Computed values

| crystal | symmetry | case | method | remark | result |
|---|---|---|---|---|---|
| rutile GeO2 | P42/mnm | Fe on Ge's site, charge +1, spin 3/2, about D2h symmetry, nucleus: O with 1 Fe at 1.88 Å and 2 Ge at 1.91 Å, 1.88 Å from the atom with the most spin, mean of 2 alike | r2SCAN on HSE06 geometries | - | e²qQ/h for ¹⁷O 8.17 MHz; net unpaired spin inside the atomic Voronoi polyhedron 0.021 electrons |
| F in-diffusion at Si-terminated ZrSi₂(021) | - | axes c < a < b, the most weakly bound atom of an adsorbed layer of 4.9 F atoms/nm² (3 per cell), with the others left on the surface, from its most stable site on the surface to that up to 2.58 Å deep | rev-vdW-DF2 | not checked against measurements; the saddle leads to a state with another adatom moved | overall ΔE‡ (no ZPE correction) 3.49 eV; ΔE_ZPE (transition state minus initial state) 0 eV; preexponential factor A at 300 °C 1.3e+12 s⁻¹ |
| Ti adatom on Al(110) | - | - | transition-state theory on RPBE with r2SCAN+rVV10's prefactor | the same calculation in r2SCAN+rVV10 missed its lab check on barriers; the adatom is metastable, as it's lower once it enters or rearranges the surface | single-path hopping rate in the second most favorable direction at 25 °C 1.2e-14 s⁻¹; single-path hopping rate in the second most favorable direction at 100 °C 2.8e-09 s⁻¹; single-path hopping rate in the second most favorable direction at 250 °C 0.0038 s⁻¹; single-path hopping rate in the second most favorable direction at 400 °C 9.7 s⁻¹ |
| TS of the protolysis InHCl₂(g) + H₂(g) → InH₂Cl(g) + HCl(g) | - | singlet path | ωB97X-D3(BJ) | - | r(H–Cl) for the bond being formed 1.51 Å; Mayer bond order (MBO) of the H–Cl bond being formed 0.52 |
| amorphous In-Ga-Zn oxide (In:Ga:Zn = 5:1:3) | - | In atom (bonded to 5 O; 2.94 Å from the defect) at interstitial H (charge +1; as a hydroxyl; nearest metals In at 2.5 Å, Ga at 2.5 Å, Zn at 2.9 Å, In at 2.9 Å and In at 3.1 Å) | DFT (r2SCAN) | not checked against measurements; a learned potential made the glass; includes a lasting rearrangement of the glass; without the cell's charged background, about 0.2 eV higher per unit of positive charge; with the core hole its sign may differ | initial-state In 1s core-level binding energy shift relative to the In average in the defect-free film 0.23 eV; defect-induced initial-state shift in the In 1s binding energy of the same atom -0.10 eV |
| Si–O bond scission in Si(OSiH₃)(CH₃)₂–OSiH₃ (low-k SiCOH cluster model) by H₃PO₄ together with H₃O⁺ in water | - | 3 further explicit waters, etchant at 1 mol/L, its parts already together, associative path | PBE0-D3(BJ)/SMD//B3LYP-D4 | this method missed its lab check | largest free energy barrier at 25 °C measured from the reactants or any preceding minimum 85.3 kJ mol⁻¹; log10 of the Eyring rate constant per bond (s⁻¹) at 25 °C and 1 M preassociated etchant -2.2 |
| amorphous In-Ga-Zn oxide (In:Ga:Zn = 1:3:6) | - | Ga atom (neighbours O at 1.82, 1.83 and 1.90 Å; H at 1.70 Å; nearest metal Zn at 3.08 Å; 1.7 Å from the defect) at an O vacancy holding one H (charge +1; as H on metal; the missing O was bonded to 1 Ga and 2 Zn; nearest metals Zn at 1.8 Å, Ga at 1.8 Å, Ga at 2.8 Å, Zn at 2.9 Å and Zn at 3.4 Å) | LAK ΔSCF on r2SCAN geometries | not checked against measurements; a learned potential made the glass; without the cell's charged background, about 0.2 eV higher per unit of positive charge | ΔBE(Ga 2p) relative to the Ga mean in the defect-free film -0.16 eV |
| Bi on Mo's site in amorphous MoN | - | mean over sites | RPBE on r2SCAN geometries | not checked against measurements; a learned potential made the glass; only 1 site gave a value; sites were chosen for an easy hop of the host's atom | Q − Q_self for the vacancy hop, with Mo as the self-diffusing atom (barrier difference less binding) -2.97 eV |
| AlN in the NaCl (B1) structure containing 4.17% gallium and 4.17% lanthanum on the metal sites | - | stress-free, one quasi-random Al44Ga2La2N48 cell | r2SCAN+rVV10 | not checked against measurements | lattice constant a 4.125 Å |
| Pt₂Si (diplatinum silicide) | I4/mmm | self-supporting film (orientation (112), thickness 1.22 nm), 6 atomic layers | RPBE on rescaled r2SCAN geometries | - | electronic density of states at the Fermi energy, N(EF) 0.284 states/(eV atom) |
| wurtzite beryllium oxide | - | vacancy–hydrogen defect pair (V_O–Hᵢ), charge -3, C1 symmetry, local vibrational mode: the highest of 3, mainly a stretch of Be-H | PBEsol at r2SCAN's lattice | rough, as the stretch pulls hard on its neighbours | harmonic wavenumber for a supercell of 104 lattice sites with single-k-point sampling 2003 cm⁻¹ |
| the reactant complex of the gas-phase protolysis ZrCl4 + (CH3)2NNH2 → Zr(CH3N(CH3)NH)Cl3 + HCl | - | singlet | ωB97X-D3(BJ) | - | distance between the H and Cl atoms that become bonded in the reaction 2.80 Å; MBO(H–Cl) for the bond formed during the reaction 0.00 |
| AlH(CH₃)₂* + Ti(CH₃)Cl₃* -> AlH(CH₃)₂Cl* + Ti(CH₃)Cl₂* on Al-terminated Al₃Ti (110) | - | - | optB88-vdW//rev-vdW-DF2 | this method puts whole depositions too far uphill | surface reaction energy ΔE, each adsorbate in its own cell 0.28 eV |
| GaN (gallium nitride) | - | magnesium–zinc defect pair (Mg_Ga–Zn_Ga), net spin 2 μB at charge 0 and 1 μB at charge -1 | hybrid DFT (HSE06) | depends on the cell's size; such values missed their lab check | luminescence band width at 0 K for capture of an electron by the defect with charge 0 0.29 eV |
| amorphous indium gallium oxide with an atomic In:Ga ratio of 1:2 | - | O atom (neighbours Ga at 1.91 Å (which has 4 O), Ga at 2.04 Å (5 O), In at 2.20 Å (6 O); 3.63 Å from the defect) at interstitial H (charge -1; as H on metal; nearest metals Ga at 1.7 Å, In at 2.1 Å, Ga at 2.5 Å, Ga at 3.1 Å and Ga at 3.4 Å) | HSE06 ΔSCF on r2SCAN geometries | not checked against measurements; a learned potential made the glass; usually not the lowest form at this charge; without the cell's charged background, about 0.2 eV higher per unit of positive charge | ΔBE(O 1s) relative to the O mean in the defect-free film -0.88 eV |
| AlH3(N(CH3)3) adsorbed on Mo(110) precovered with 3.6 N(CH3)2 per nm² | - | 1.12 nm² cell | optB88-vdW//rev-vdW-DF2 | the same calculation in rev-vdW-DF2 missed its lab check on clean surfaces; the layer rearranges into a higher form than its reference, and a lower one may exist; it may split as it lands | adsorption energy (negative values indicate binding) -2.20 eV |
| amorphous indium gallium oxide with an atomic In:Ga ratio of 1:1 | - | In atom (bonded to 4 O; to 5 O without the defect; 2.47 Å from the defect) at an O vacancy (charge +2; the missing O was bonded to 1 In and 2 Ga; nearest metals Ga at 2.2 Å, Ga at 2.3 Å, In at 2.5 Å, Ga at 2.8 Å and Ga at 3.6 Å) | DFT (r2SCAN) | not checked against measurements; a learned potential made the glass; without the cell's charged background, about 0.2 eV higher per unit of positive charge; with the core hole its sign may differ | initial-state In 1s core-level binding energy shift relative to the In average in the defect-free film 0.79 eV; defect-induced initial-state shift in the In 1s binding energy of the same atom 0.56 eV |
| reaction Rh(acac)(cod)* → Rh(cod)* + acac* on Rh(111) precovered with 2.5 CH3 per nm² | - | 1.57 nm² cell, acac: acetylacetonate, cod: 1,5-cyclooctadiene | RPBE//rev-vdW-DF2 | the layer rearranges into a higher form than its reference, and a lower one may exist; the search may have missed a lower arrangement of the layer; any barrier to entering the layer is left out; DFT didn't follow the whole path | transition-state level on the energy profile, with the gas-phase reactant as zero 0.76 eV |
| SiO₂ on strained Si₀.₇₅Ge₀.₂₅(110) lattice-matched in plane to Si | - | Si atom (bonded to 3 O at 1.60 to 1.64 Å and 1 Si at 2.42 Å; 1.2 Å from the defect's centre; 1.8 Å into the amorphous SiO2 from the interface) at an O vacancy (charge 0; 0.6 Å into the amorphous SiO2 from the interface) in a stack | HSE06 ΔSCF | atoms' shifts narrowly missed their lab check; one small model of the interface; the frozen core made Si's shifts 12% too large in test molecules | ΔBE (Si 2p, same atom, with defect minus without) -0.72 eV |
| amorphous Si₃N₄ substrate covered with NH₂ at 4.3 per nm² and NH at 4.3 per nm² | - | etch step (*N)2(*NH)Si(NH2) + HCl(g) → (*N)(*NH)SiCl(NH2) + *NH (HCl breaking the Si-N back bond (to *N)), at the Si that starts bonded to N at 1.71, N at 1.71, N at 1.81 and N at 1.85 Å, whose 1.85 Å bond breaks, 1.16 nm² cell | rev-vdW-DF2//r2SCAN+rVV10 | not checked against measurements; its edge-sharing tetrahedra may be unusually reactive; one patch of a glass that a learned potential made; one site of one small amorphous model; the surface is metastable, as it has a lower form | reaction energy from separated reactants to product -1.54 eV |
| orthorhombic Pmc2₁ MgZnO₂ with Ge at 2.6×10²¹ cm⁻³ on 12.5% of Zn sites | - | ordered alloy, periodic array of neutral dopants, at the undoped r2SCAN lattice, second-lowest competing form, site symmetry 1 | DFT (r2SCAN) | not checked against measurements | energy relative to the preferred form with site symmetry m 0.29 eV; average distance from Ge to its nearest neighbors 2.182 Å; smallest interatomic separation between Ge and its nearest neighbors (NN) 1.930 Å; largest first-shell Ge–neighbor separation 2.925 Å; displacement of the Ge atom from its ideal lattice site 0.10 Å |
| Ruddlesden-Popper Sr₅Ti₄O₁₃ with Sr-site Ca substitution (x = 2/2 per formula unit) | - | lowest arrangement found, stress-free, space group Cc | HSE06 on r2SCAN+rVV10 geometries | not checked against measurements | calculated E_gap 3.4 eV |
| conversion of adsorbed N₂H₄ to adsorbed NH₂NH plus adsorbed hydrogen on Ru(101̄5) covered beforehand by 2.2 TMM per nm² | - | 1.35 nm² cell, tmm: trimethylenemethane | harmonic transition-state theory on optB88-vdW//rev-vdW-DF2 | the same calculation in rev-vdW-DF2 missed its lab check on clean surfaces' barriers; the layer has a lower arrangement that the search missed; counts from the reactant's rearranged layer; the search may have missed a lower arrangement of the layer; any barrier to entering the layer is left out | log10(reaction probability per collision from the gas) at 300 °C, site blocking by the layer ignored 0.0 |
| dissociation of adsorbed CH₃CCH into adsorbed CH₂CCH and H on Ir(100) | - | - | optB88-vdW//rev-vdW-DF2 | the same calculation in rev-vdW-DF2 missed its lab check | activation energy (Ea) relative to the adsorbed reactant state 0.72 eV; transition-state level on the energy profile, with the gas-phase reactant as zero -2.84 eV |